Computed values

*Al(CH3)Cl → *Al(CH3) + *Cl over Rh(100) by r2SCAN+rVV10//rev-vdW-DF2 (remark: this method puts whole depositions too far uphill) => reaction energy (each species adsorbed separately) -0.68 eV
N-decorated O vacancy near the interface of amorphous ZrO2 on amorphous SiO2, 1.2 Å into the amorphous ZrO2 from interface 1 by HSE06 (remark: one site in one model; the defect moves or rebonds away from this site; a lower structure may be missing; not checked against measurements) => binding energy (positive if bound) relative to a free N atom (Fermi level at mid-gap of amorphous ZrO2) 2.47 eV
a single Bi adatom on bare RuAl(110), unreacted with the surface by r2SCAN+rVV10 (remark: this method missed its lab check; the program warned about an electronic state; the slab's magnetism may be an artefact) => binding energy against the free atom (positive if bound) 3.87 eV
vacant O site near the interface of the HfO2/SiO2 stack on the (110) face of Si, 0.2 Å into the amorphous SiO2 from interface 1, the upper (110) face of Si against SiO2, at a site bonded to 2 Si by HSE06 (remark: one site in one model) => net spin moment (charge state -1) 1 μB, shortest distance across the vacancy, Si-Si (charge state -1) 3.84 Å, largest Hirshfeld spin of one atom, on Si (charge state -1) 0.54 μB
Si dangling bond (backed by one Ge, one O and one Si) with Sb in place of the Si near the interface of SiO2 on Si0.5Ge0.5(001) strained to Si, 0.7 Å into the Si0.5Ge0.5 from interface 2 by HSE06 (remark: one site in one model; one charge is only metastable; this method missed its lab check) => transition level above valence band of Si0.5Ge0.5 (0/-1) 1.78 eV, transition level above valence band of Si0.5Ge0.5 (0/-2) 1.55 eV, transition level above valence band of Si0.5Ge0.5 (-1/-2) 1.31 eV
gaseous quintet RuH3(CH3O)(PF3)3 by ωB97X-D3(BJ) (remark: a species has a lower, rearranged form; a species is a high-lying quintet, not what would really form) => dipole moment 1.82 D
a-Si:H with C_H = 10 at.% (simulation cell: H12Si108), reaction Si-H + NH3 → Si-NH2 + H2 of one molecule with one Si-H bond, at one 1.5 Å bond picked for a low transition state, with the attacked Si bonded to H at 1.50, Si at 2.35, Si at 2.36 and Si at 2.38 Å, and the leaving H to 1 Si by rev-vdW-DF2 on r2SCAN+rVV10 geometries (remark: barely checked against measurements; a learned potential made the glass; other bonds change too; some cells of the glass have a lower form; probably about 0.2 eV too low, to judge by coupled cluster on molecules; the highest of 2 saddles) => transition-state energy (relative to the free gas and the empty glass) 0.73 eV
clean Mo(110) surface, band of the Si-H stretch of SiH bonded to four Mo (one mode per cell) at the reacting site before the step SiH2* → SiH* + H* (earlier: SiH4 dissociates at its bond to H, then the fragment gives H to the face), 1.1 nm² cell by PBEsol (remark: such values missed their lab check in r2SCAN+rVV10) => harmonic wavenumber 2118 cm-1